Relaxed structures from a DFT study of Mo((CH3)3CN)2(N(CH3)2)2 adsorbed on Mo(321) precovered with 5.4 CH3 per nm²

They can include metastable forms and reference structures, such as a clean host or a free molecule. Learned potentials proposed many of the starting structures, and made any amorphous part.

A slab (C21H57Mo100N4), relaxed in rev-vdW-DF2 with the first 45 atoms held:
182
Lattice="13.6343 0 0 -5.9991 12.2436 0 0 0 32.5" pbc="T T F"
Mo 0 0 6
Mo 2.363 1.36 6
Mo 4.727 2.721 6
Mo 7.09 4.081 6
Mo 9.453 5.442 6
Mo -1.818 6.802 6
Mo 0.545 8.162 6
Mo 2.909 9.523 6
Mo 5.272 10.883 6
Mo 9.271 0.291 6.841
Mo 11.635 1.652 6.841
Mo 0.364 3.012 6.841
Mo 2.727 4.373 6.841
Mo 5.09 5.733 6.841
Mo 7.453 7.093 6.841
Mo -3.818 8.454 6.841
Mo -1.454 9.814 6.841
Mo 0.909 11.175 6.841
Mo 4.908 0.583 7.683
Mo 7.272 1.943 7.683
Mo 9.635 3.304 7.683
Mo -1.636 4.664 7.683
Mo 0.727 6.025 7.683
Mo 3.09 7.385 7.683
Mo 5.454 8.745 7.683
Mo 7.817 10.106 7.683
Mo -3.454 11.466 7.683
Mo 0.545 0.875 8.525
Mo 2.909 2.235 8.525
Mo 5.272 3.595 8.525
Mo 7.635 4.956 8.525
Mo 9.998 6.316 8.525
Mo -1.272 7.677 8.525
Mo 1.091 9.037 8.525
Mo 3.454 10.397 8.525
Mo 5.817 11.758 8.525
Mo 9.817 1.166 9.366
Mo 12.18 2.526 9.366
Mo 0.909 3.887 9.366
Mo 3.272 5.247 9.366
Mo 5.636 6.608 9.366
Mo 7.999 7.968 9.366
Mo -3.272 9.328 9.366
Mo -0.909 10.689 9.366
Mo 1.454 12.049 9.366
Mo 3.106 0.116 10.2
Mo 5.465 1.468 10.229
Mo 7.82 2.834 10.227
Mo 10.194 4.197 10.213
Mo -1.103 5.556 10.235
Mo 1.263 6.919 10.228
Mo 3.617 8.282 10.232
Mo 5.987 9.635 10.226
Mo -5.266 10.999 10.196
Mo 12.37 0.411 11.048
Mo 1.124 1.763 11.014
Mo 3.476 3.144 11.041
Mo 5.837 4.503 11.036
Mo 8.206 5.867 11.046
Mo -3.066 7.213 11.095
Mo -0.701 8.584 11.068
Mo 1.631 9.935 11.108
Mo 3.985 11.282 11.057
Mo 1.423 4.772 11.839
Mo 7.984 0.693 11.943
Mo 10.35 2.038 11.867
Mo -0.917 3.395 11.929
Mo 3.794 6.154 11.895
Mo 6.176 7.507 11.87
Mo 8.543 8.882 11.892
Mo -2.696 10.204 11.877
Mo -0.374 11.578 11.921
Mo 3.651 0.961 12.739
Mo 8.423 3.65 12.683
Mo 6.557 10.503 12.691
Mo -4.716 11.866 12.725
Mo 6.048 2.398 12.777
Mo 10.747 5.065 12.823
Mo -0.503 6.388 12.796
Mo 1.831 7.764 12.796
Mo 4.208 9.109 12.819
Mo 12.928 1.236 13.43
Mo 3.94 4.058 13.418
Mo 6.346 5.366 13.415
Mo 1.634 2.646 13.462
Mo 8.685 6.649 13.539
Mo -2.533 8.113 13.453
Mo 4.501 12.168 13.476
Mo 2.112 10.764 13.587
Mo -0.204 9.457 13.745
Mo -4.614 9.699 14.21
Mo -0.289 4.19 14.317
Mo 6.658 8.279 14.317
Mo 6.088 0.34 14.412
Mo 8.526 1.431 14.402
Mo 10.921 2.864 14.378
Mo 2.065 5.558 14.354
Mo 4.377 6.973 14.384
Mo -2.212 11.141 14.371
C 5.59 3.71 14.881
C 9.82 4.975 14.89
H 6.077 2.727 15.102
H 8.717 5.309 15.052
C 11.785 0.729 15.321
H 9.532 3.938 15.326
H 6.328 4.454 15.312
C -3.801 7.858 15.403
H 12.889 0.522 15.473
H 1.926 2.432 15.499
H 4.695 3.747 15.547
H -2.736 7.502 15.496
H 5.283 11.99 15.524
C 1.421 3.434 15.706
H 10.418 5.477 15.662
H 1.768 8.068 15.736
H 2.277 0.129 15.794
H 0.343 6.977 15.878
C 7.409 9.807 15.913
H 6.328 10.046 15.938
H 4.165 10.323 15.892
H 7.871 10.82 15.889
H 9.244 7.117 15.966
H -3.858 8.775 16.043
N -0.064 9.046 16.009
N -1.091 11.721 15.997
N 7.575 0.816 16.14
H 3.819 1.953 16.147
H 2.255 4.026 16.134
Mo 0.946 10.987 16.067
H 11.503 1.369 16.169
C -1.594 3.717 16.249
C 5.989 7.17 16.207
H -0.984 4.671 16.296
C 3.182 6.175 16.31
H 7.101 7.114 16.25
C 0.818 7.914 16.253
H 7.999 3.518 16.448
H 5.691 6.137 16.432
H 0.77 3.193 16.559
H 2.169 6.06 16.737
H 3.498 7.171 16.675
H -2.007 9.531 16.716
H 11.126 4.019 16.782
H 3.813 5.422 16.808
C -3.416 11.998 16.798
H 9.933 1.981 16.864
H -1.079 2.983 16.887
H -1.552 7.806 16.87
C -1.183 8.845 16.93
H 7.674 9.313 16.863
C 3.907 10.154 16.947
H -3.641 10.922 16.874
H 5.663 7.811 17.041
C 4.061 0.048 17.1
C 4.209 1.57 17.1
N 2.482 10.262 17.13
H 5.257 1.866 17.168
H 4.245 9.136 17.219
H 1.005 7.772 17.336
C 7.89 1.568 17.43
C 7.58 3.074 17.363
H 6.505 3.293 17.386
H 1.927 0.271 17.521
H 9.713 0.39 17.642
H 4.483 10.851 17.593
C 9.402 1.439 17.659
H 3.645 2.029 17.929
H -0.857 8.997 17.977
H 8.042 3.582 18.226
C 2.122 9.786 18.457
C -1.637 11.667 18.479
H 9.689 1.888 18.624
H 2.471 8.746 18.621
H 1.032 9.806 18.619
H -2.2 10.736 18.621
H -0.574 11.436 18.606
C 7.223 1.009 18.691
H 6.146 1.183 18.719
H 1.422 12.18 18.801
H 2.586 10.411 19.248
H 4.067 0.115 19.283
H 7.655 1.514 19.57

A slab (C21H57Mo100N4), relaxed in rev-vdW-DF2 with the first 45 atoms held:
182
Lattice="13.6343 0 0 -5.9991 12.2436 0 0 0 32.5" pbc="T T F"
Mo 0 0 6
Mo 2.363 1.36 6
Mo 4.727 2.721 6
Mo 7.09 4.081 6
Mo 9.453 5.442 6
Mo -1.818 6.802 6
Mo 0.545 8.162 6
Mo 2.909 9.523 6
Mo 5.272 10.883 6
Mo 9.271 0.291 6.841
Mo 11.635 1.652 6.841
Mo 0.364 3.012 6.841
Mo 2.727 4.373 6.841
Mo 5.09 5.733 6.841
Mo 7.453 7.093 6.841
Mo -3.818 8.454 6.841
Mo -1.454 9.814 6.841
Mo 0.909 11.175 6.841
Mo 4.908 0.583 7.683
Mo 7.272 1.943 7.683
Mo 9.635 3.304 7.683
Mo -1.636 4.664 7.683
Mo 0.727 6.025 7.683
Mo 3.09 7.385 7.683
Mo 5.454 8.745 7.683
Mo 7.817 10.106 7.683
Mo -3.454 11.466 7.683
Mo 0.545 0.875 8.525
Mo 2.909 2.235 8.525
Mo 5.272 3.595 8.525
Mo 7.635 4.956 8.525
Mo 9.998 6.316 8.525
Mo -1.272 7.677 8.525
Mo 1.091 9.037 8.525
Mo 3.454 10.397 8.525
Mo 5.817 11.758 8.525
Mo 9.817 1.166 9.366
Mo 12.18 2.526 9.366
Mo 0.909 3.887 9.366
Mo 3.272 5.247 9.366
Mo 5.636 6.608 9.366
Mo 7.999 7.968 9.366
Mo -3.272 9.328 9.366
Mo -0.909 10.689 9.366
Mo 1.454 12.049 9.366
Mo 3.11 0.116 10.214
Mo 5.464 1.46 10.223
Mo 7.82 2.818 10.218
Mo 10.17 4.19 10.224
Mo -1.088 5.562 10.213
Mo 1.264 6.92 10.223
Mo 3.627 8.281 10.237
Mo 5.984 9.643 10.213
Mo -5.262 10.998 10.204
Mo 12.38 0.407 11.037
Mo 1.123 1.761 11.021
Mo 3.483 3.136 11.043
Mo 5.845 4.499 11.042
Mo 8.187 5.854 11.029
Mo -3.069 7.211 11.069
Mo -0.695 8.59 11.068
Mo 1.633 9.943 11.105
Mo 3.986 11.288 11.072
Mo 1.447 4.768 11.847
Mo 10.35 2.033 11.874
Mo -0.9 3.402 11.889
Mo 3.78 6.158 11.882
Mo 6.18 7.503 11.876
Mo 8.549 8.881 11.879
Mo -2.692 10.197 11.874
Mo 7.972 0.71 11.985
Mo -0.367 11.597 11.955
Mo 3.627 0.931 12.748
Mo 10.768 5.057 12.709
Mo 6.566 10.509 12.694
Mo -4.703 11.842 12.74
Mo 6.047 2.427 12.759
Mo 8.45 3.728 12.833
Mo -0.505 6.386 12.762
Mo 1.851 7.749 12.789
Mo 4.199 9.106 12.811
Mo 12.903 1.259 13.441
Mo 3.954 3.983 13.426
Mo 6.286 5.483 13.404
Mo -2.525 8.058 13.443
Mo 1.613 2.644 13.476
Mo 8.719 6.708 13.521
Mo 4.54 12.149 13.487
Mo 2.089 10.742 13.607
Mo -0.203 9.427 13.717
Mo -4.601 9.627 14.217
Mo 10.974 2.787 14.3
Mo -0.372 4.221 14.264
Mo 2.06 5.528 14.349
Mo 6.648 8.322 14.323
Mo 8.563 1.375 14.417
Mo 4.394 6.939 14.415
Mo -2.182 11.107 14.399
Mo 5.987 0.44 14.488
H 8.331 3.829 14.821
C 7.972 4.949 14.829
C 5.364 2.775 14.903
H 4.401 3.303 15.251
H 6.958 4.9 15.323
C 11.98 0.797 15.442
H -2.621 7.451 15.433
C 9.895 7.593 15.375
H 5.1 1.847 15.516
H 6.151 3.253 15.487
H 13.066 0.603 15.634
H 1.719 2.397 15.56
H 8.614 5.348 15.627
C 1.224 3.408 15.742
H 0.471 6.893 15.728
H 1.869 8.039 15.711
H 5.461 12.103 15.719
C 7.458 9.838 15.91
H 6.359 10.011 15.894
H 4.094 10.862 15.909
H 7.851 10.875 15.882
C -1.945 4.166 16.023
H -1.397 5.146 16.05
H 9.542 6.781 16.032
H -3.947 8.509 15.99
N -0.015 8.935 15.967
Mo 0.914 10.911 16.005
H -3.776 12.18 15.99
N 7.581 0.738 16.118
H 10.631 4.485 16.116
N -1.114 11.682 16.074
H 11.68 1.551 16.194
C 6.016 7.217 16.237
C 0.902 7.825 16.176
H 1.991 3.958 16.311
C 3.243 6.043 16.314
H 7.128 7.197 16.288
H 0.422 3.161 16.463
H 5.741 6.174 16.455
H 4.242 9.207 16.485
H 3.479 1.849 16.683
H 3.875 5.252 16.746
H 3.571 7.009 16.741
H -1.972 9.327 16.693
H 9.888 1.958 16.805
H 7.991 3.477 16.783
H 2.236 5.918 16.752
H -1.457 7.616 16.787
C 3.892 10.217 16.774
H -3.556 10.592 16.826
H -1.663 3.612 16.935
C -1.124 8.664 16.882
H 7.714 9.373 16.877
C -3.432 11.682 16.924
N 2.48 10.208 17.045
H 5.665 7.845 17.071
H 1.047 7.616 17.252
C -1.982 12.063 17.256
C 3.982 1.334 17.512
C 7.903 1.399 17.454
H 6.413 3.035 17.482
H 9.815 0.341 17.559
C 9.428 1.364 17.613
H 4.978 1.766 17.642
C 7.496 2.877 17.556
H 4.492 10.544 17.651
H -4.121 12.01 17.722
H -0.797 8.785 17.932
C 2.234 9.562 18.326
H 3.399 1.536 18.424
H 2.669 8.544 18.361
H 7.819 3.271 18.533
H 1.159 9.48 18.548
H 9.73 1.813 18.573
H -0.524 11.043 18.563
C -1.587 11.312 18.552
C 7.306 0.685 18.671
H 6.222 0.796 18.727
H -2.167 10.389 18.67
H 1.562 11.865 18.674
H 2.703 10.138 19.15
H -1.781 11.938 19.436
H 7.726 1.131 19.588

A slab (C21H57Mo100N4), relaxed in rev-vdW-DF2 with the first 45 atoms held:
182
Lattice="13.6343 0 0 -5.9991 12.2436 0 0 0 35" pbc="T T F"
Mo 0 0 6
Mo 2.363 1.36 6
Mo 4.727 2.721 6
Mo 7.09 4.081 6
Mo 9.453 5.442 6
Mo -1.818 6.802 6
Mo 0.545 8.162 6
Mo 2.909 9.523 6
Mo 5.272 10.883 6
Mo 9.271 0.291 6.841
Mo 11.635 1.652 6.841
Mo 0.364 3.012 6.841
Mo 2.727 4.373 6.841
Mo 5.09 5.733 6.841
Mo 7.453 7.093 6.841
Mo -3.818 8.454 6.841
Mo -1.454 9.814 6.841
Mo 0.909 11.175 6.841
Mo 4.908 0.583 7.683
Mo 7.272 1.943 7.683
Mo 9.635 3.304 7.683
Mo -1.636 4.664 7.683
Mo 0.727 6.025 7.683
Mo 3.09 7.385 7.683
Mo 5.454 8.745 7.683
Mo 7.817 10.106 7.683
Mo -3.454 11.466 7.683
Mo 0.545 0.875 8.525
Mo 2.909 2.235 8.525
Mo 5.272 3.595 8.525
Mo 7.635 4.956 8.525
Mo 9.998 6.316 8.525
Mo -1.272 7.677 8.525
Mo 1.091 9.037 8.525
Mo 3.454 10.397 8.525
Mo 5.817 11.758 8.525
Mo 9.817 1.166 9.366
Mo 12.18 2.526 9.366
Mo 0.909 3.887 9.366
Mo 3.272 5.247 9.366
Mo 5.636 6.608 9.366
Mo 7.999 7.968 9.366
Mo -3.272 9.328 9.366
Mo -0.909 10.689 9.366
Mo 1.454 12.049 9.366
Mo 3.093 0.116 10.224
Mo 5.453 1.476 10.219
Mo 7.818 2.836 10.221
Mo 10.18 4.196 10.219
Mo -1.094 5.56 10.222
Mo 1.277 6.911 10.223
Mo 3.633 8.281 10.223
Mo 6.003 9.634 10.218
Mo -5.271 11.004 10.218
Mo 5.832 4.493 11.043
Mo 12.385 0.405 11.05
Mo 1.108 1.78 11.069
Mo 3.484 3.149 11.069
Mo 8.209 5.864 11.072
Mo -3.084 7.215 11.055
Mo -0.706 8.587 11.071
Mo 1.647 9.927 11.059
Mo 4.015 11.301 11.069
Mo 7.994 0.685 11.86
Mo 10.362 2.048 11.922
Mo -0.921 3.403 11.859
Mo 1.436 4.773 11.906
Mo 3.823 6.136 11.914
Mo 6.183 7.496 11.865
Mo 8.545 8.863 11.925
Mo -2.733 10.214 11.872
Mo -0.363 11.577 11.93
Mo 8.358 3.702 12.732
Mo -0.535 6.405 12.734
Mo 4.218 9.116 12.749
Mo 3.636 0.996 12.756
Mo 6.034 2.329 12.775
Mo 10.752 5.033 12.785
Mo 1.817 7.751 12.783
Mo 6.538 10.522 12.751
Mo -4.701 11.866 12.782
Mo 1.645 2.66 13.446
Mo 12.88 1.317 13.513
Mo 3.987 4.001 13.458
Mo 6.326 5.372 13.499
Mo 8.71 6.701 13.519
Mo -2.589 8.096 13.501
Mo -0.198 9.42 13.515
Mo 2.134 10.809 13.504
Mo 4.506 12.13 13.508
Mo 6.121 0.204 14.274
Mo 8.566 1.503 14.313
Mo 10.882 2.897 14.294
Mo -0.348 4.22 14.327
Mo 4.329 6.971 14.271
Mo 6.742 8.293 14.31
Mo -4.608 9.732 14.281
Mo -2.189 11.006 14.31
Mo 1.937 5.643 14.365
C 7.558 6.16 15.449
C -1.365 8.897 15.445
C 3.36 11.608 15.438
H -0.493 1.291 15.644
H 2.796 10.652 15.637
C -1.029 2.29 15.74
H 7.001 5.204 15.652
H -1.923 7.942 15.652
H 8.6 5.961 15.795
H -0.334 8.715 15.826
H 4.382 11.413 15.832
C 4.763 0.005 16.082
H 8.893 0.114 16.125
C 9.354 2.751 16.067
H 9.862 3.748 16.148
C 0.344 5.548 16.073
H -0.776 5.587 16.088
H 0.623 6.62 16.134
C 7.662 9.521 16.096
H -1.82 9.643 16.143
H 5.005 1.085 16.208
H -0.24 2.946 16.189
H 8.28 3.018 16.177
C 3.32 6.258 16.195
H 7.13 6.898 16.166
H 7.887 10.602 16.234
H 6.562 9.472 16.301
H -2.334 12.225 16.292
H 4.423 6.319 16.405
H 11.88 2.119 16.555
H 3.054 5.261 16.595
H 2.838 7.032 16.814
H 9.663 2.15 16.938
H 8.175 8.948 16.888
H -0.726 11.675 16.875
H 0.678 5.046 16.996
H 1.915 4.191 19.319
H 0.712 6.463 19.294
H 3.263 6.384 19.497
C 1.833 4.187 20.418
C 0.648 6.409 20.392
C 3.156 6.328 20.592
H 0.902 3.676 20.701
H -0.3 5.92 20.661
H 2.677 3.615 20.83
H 0.635 7.433 20.792
C 1.841 5.624 20.968
H 4.015 5.779 21.003
H 3.172 7.35 21
H 4.709 3.689 22.186
N 1.712 5.587 22.405
H 6.227 3.162 22.967
C 5.332 3.791 23.087
H 5.647 4.841 23.173
H -0.902 4.934 23.22
H 3.4 1.827 23.295
H 0.996 8.014 23.727
H -1.3 3.29 23.805
H 4.902 1.234 24.064
C -0.929 4.29 24.107
Mo 1.972 5.214 24.113
C 4.047 1.918 24.179
C 4.535 3.37 24.332
N 3.383 4.223 24.493
H 2.334 8.944 24.465
N 0.39 4.188 24.706
C 1.566 8.166 24.652
H -1.665 4.712 24.82
H 3.47 1.612 25.062
N 2.178 6.923 25.086
H 0.877 8.563 25.424
H 0.06 2.27 25.538
H 6.296 2.844 25.514
C 5.416 3.501 25.587
H 5.763 4.538 25.702
C 0.404 3.28 25.839
H 3.788 7.856 26.104
H 1.416 3.193 26.253
C 2.996 7.099 26.274
H 4.846 3.224 26.485
H -0.27 3.63 26.646
H 3.475 6.154 26.556
H 2.386 7.45 27.13

A slab (C9H27Mo99), relaxed in rev-vdW-DF2 with the first 45 atoms held:
135
Lattice="13.6343 0 0 -5.9991 12.2436 0 0 0 32.5" pbc="T T F"
Mo 0 0 6
Mo 2.363 1.36 6
Mo 4.727 2.721 6
Mo 7.09 4.081 6
Mo 9.453 5.442 6
Mo -1.818 6.802 6
Mo 0.545 8.162 6
Mo 2.909 9.523 6
Mo 5.272 10.883 6
Mo 9.271 0.291 6.841
Mo 11.635 1.652 6.841
Mo 0.364 3.012 6.841
Mo 2.727 4.373 6.841
Mo 5.09 5.733 6.841
Mo 7.453 7.093 6.841
Mo -3.818 8.454 6.841
Mo -1.454 9.814 6.841
Mo 0.909 11.175 6.841
Mo 4.908 0.583 7.683
Mo 7.272 1.943 7.683
Mo 9.635 3.304 7.683
Mo -1.636 4.664 7.683
Mo 0.727 6.025 7.683
Mo 3.09 7.385 7.683
Mo 5.454 8.745 7.683
Mo 7.817 10.106 7.683
Mo -3.454 11.466 7.683
Mo 0.545 0.875 8.525
Mo 2.909 2.235 8.525
Mo 5.272 3.595 8.525
Mo 7.635 4.956 8.525
Mo 9.998 6.316 8.525
Mo -1.272 7.677 8.525
Mo 1.091 9.037 8.525
Mo 3.454 10.397 8.525
Mo 5.817 11.758 8.525
Mo 9.817 1.166 9.366
Mo 12.18 2.526 9.366
Mo 0.909 3.887 9.366
Mo 3.272 5.247 9.366
Mo 5.636 6.608 9.366
Mo 7.999 7.968 9.366
Mo -3.272 9.328 9.366
Mo -0.909 10.689 9.366
Mo 1.454 12.049 9.366
Mo 3.095 0.125 10.217
Mo 5.466 1.472 10.207
Mo 7.81 2.835 10.236
Mo 10.173 4.194 10.231
Mo -1.089 5.554 10.213
Mo 1.269 6.913 10.213
Mo 3.644 8.268 10.221
Mo 5.999 9.638 10.216
Mo -5.264 10.993 10.21
Mo 1.111 1.765 11.042
Mo 4.01 11.281 11.048
Mo 12.382 0.416 11.059
Mo 3.484 3.144 11.075
Mo 5.842 4.501 11.075
Mo 8.194 5.867 11.073
Mo -3.068 7.22 11.079
Mo -0.699 8.582 11.055
Mo 1.668 9.943 11.066
Mo 8.016 0.704 11.915
Mo 10.365 2.046 11.858
Mo -0.895 3.407 11.916
Mo 1.46 4.763 11.865
Mo 3.784 6.154 11.897
Mo 6.18 7.495 11.898
Mo 8.552 8.872 11.914
Mo -2.712 10.222 11.9
Mo -0.349 11.599 11.894
Mo 3.614 0.965 12.726
Mo 10.758 5.061 12.727
Mo 6.575 10.493 12.719
Mo 5.995 2.363 12.809
Mo 8.418 3.722 12.842
Mo -0.503 6.387 12.778
Mo 1.827 7.777 12.755
Mo 4.204 9.114 12.793
Mo -4.741 11.862 12.77
Mo 6.294 5.46 13.44
Mo 12.868 1.25 13.503
Mo 1.597 2.662 13.512
Mo 4.002 3.972 13.5
Mo -2.536 8.047 13.496
Mo -0.198 9.429 13.467
Mo 2.139 10.747 13.483
Mo 4.526 12.141 13.5
Mo 8.719 6.709 13.577
Mo 6.12 0.174 14.245
Mo 8.579 1.456 14.216
Mo -2.189 11.068 14.207
Mo 10.972 2.823 14.314
Mo -0.383 4.242 14.3
Mo 2.013 5.559 14.333
Mo -4.562 9.666 14.276
Mo 4.299 7.027 14.37
Mo 6.662 8.36 14.361
C 7.891 4.924 14.948
C 5.381 2.524 15.03
H 8.322 3.859 14.98
H 4.442 3.098 15.354
C 11.772 0.711 15.452
H 5.07 1.546 15.525
H 6.921 4.861 15.506
C -3.493 7.795 15.54
H 8.574 5.477 15.62
H 5.189 12.01 15.639
H 1.855 2.631 15.656
H 6.181 2.949 15.655
H 12.797 0.494 15.828
C 1.324 3.632 15.756
H -2.426 7.564 15.776
H 9.545 6.982 15.992
C 7.522 9.751 16.003
H 8.152 10.685 15.999
C -1.918 4.105 16.075
C 2.67 6.902 16.064
H 1.556 7.017 16.05
H 3.006 7.962 16.116
H 6.498 10.162 16.076
H 11.329 1.45 16.16
H 2.112 4.29 16.204
H 10.635 4.341 16.186
H -1.441 5.114 16.151
C 5.722 7.372 16.224
H -3.724 8.7 16.156
H 5.206 6.396 16.382
H 6.776 7.137 16.475
H 0.6 3.46 16.572
H -1.597 3.516 16.949
H 7.75 9.199 16.928
H 2.959 6.398 17
H 5.335 8.079 16.974
